Compound, Space group, System, Theory, Remark, Result
TiSn2Pt2Se10, P3m1, "Nb_Pt defect (site 1 of 2), 1/6 substitution", HISS, doubtful, total spin magnetic moment of the cell 1 Bohr magnetons
M-yttrium tantalate, -, "Ba_Ta defect, 1/4 substitution", PBEsol+SOC, -, total spin magnetic moment of the cell 2.997 Bohr magnetons; largest atomic spin magnetic moment 0.460 Bohr magnetons; magnitude of the largest atomic orbital magnetic moment 0.003 Bohr magnetons
PtN2, Pa-3, "V substituting for Pt, 1 in 8", DFT-PBEsol, "doubtful: the moment doesn't fit the electron count, so bands are partly filled on this k-mesh", total spin magnetic moment of the cell 1.279 Bohr magnetons; largest atomic spin magnetic moment 1.318 Bohr magnetons
SrCaCr2O8, I-4m2, "V_Cr^0 defect (site 2 of 2), 36-atom simulation cell", DFT (r2SCAN), -, total spin magnetic moment of the cell 6 Bohr magnetons; largest atomic spin magnetic moment 1.412 Bohr magnetons
hexagonal gadolinia, -, -, HSE12s, -, total spin magnetic moment of the cell 84 Bohr magnetons; largest atomic spin magnetic moment 6.940 Bohr magnetons
MgCd6ZnSe8, I-4m2, "V_Cd^0 defect, 32-atom simulation cell", DFT (r2SCAN), "doubtful: the moment doesn't fit the electron count, so bands are partly filled on this k-mesh", total spin magnetic moment of the cell 1.25 Bohr magnetons; largest atomic spin magnetic moment 0.216 Bohr magnetons
lanthanum tantalate (LaTaO4), Cmc21, "In_Ta defect, 1/4 substitution", DFT (r2SCAN), -, total spin magnetic moment of the cell 2 Bohr magnetons; largest atomic spin magnetic moment 0.769 Bohr magnetons
BeZnS2, I-42d, "Ga substituting for Zn, 1 in 8", hybrid DFT (HSE06), doubtful, total spin magnetic moment of the cell 0.500 Bohr magnetons; largest atomic spin magnetic moment 0.167 Bohr magnetons